First-principles data

Crystal  Symmetry  Case  Method  Result
Sc2ZnGa  -  (110) film, about 9 Å thick, with Al for the outermost Ga  GAM  density of states within about 0.2 eV of the Fermi level 0.949 states/eV per atom
Ca₂LaTaO₆  R3̄, rhombohedral  La_Ca× defect, 30-atom cell, μ_i = μ_i(pure element)  r2SCAN+D3(BJ)-ATM  formation energy 0.52 eV
BaPdCl4  Pbcn  (010) surface, 6.2 Å film  hybrid DFT (HSE06)  mean distance to the nearest neighbour 2.438 Å; distance between the film's outermost nuclei 4.130 Å; shortest distance between two atoms 2.314 Å
palladium phosphide sulfide  Pbcn, orthorhombic  two-dimensional structure, 1-layer  rVV10  ionization energy 5.92 eV
MgLaY  I4mm, tetragonal  In_Mg defect, 1 out of 9  r2SCAN-L  density of states within about 0.4 eV of the Fermi level 1.276 states/eV per atom
lanthanum oxide bromide  -  (101)-cut slab, ~14 Å thick, outermost La replaced by Y  DFT (r2SCAN)  ionization energy 5.04 eV
Ta₄Rh  I4/m, tetragonal  (110)-oriented surface, film thickness 15.1 Å  hybrid DFT (HSE06)  theoretical band gap 0.00 eV
GaAl₂As₃  Cmc2₁, orthorhombic  (100)-oriented surface, film thickness 12.0 Å  PBEsol+D3(BJ)  ionization energy 5.23 eV
WMoIrAg  Pmm2, orthorhombic  -  MACE-MPA-0 (machine-learned potential)  volume 15.7 Å³/atom
PbCd₂Se₃  C2/c, monoclinic  -  hybrid DFT (HSE06)  lattice constant a 7.144 Å; lattice constant b 12.48 Å; lattice constant c 7.127 Å; density 7.389 g/cm³; mean distance to the nearest neighbour 2.828 Å; β of the conventional cell 108.8 °
CaRuFeSi₂  I4̄m2, tetragonal  V_Si× defect, 25 atoms per supercell  hybrid DFT (HSE06)  spin polarisation near the Fermi level 6.15 %; net spin moment of the cell 10.02 μB; largest spin moment on one atom 2.978 μB
Pt₄S₂Se₃Te₃  Pm, monoclinic  I_Te defect (site 2 of 3), with 8.33% iodine  rev-vdW-DF2  density of states within about 0.4 eV of the Fermi level 0.318 states/eV per atom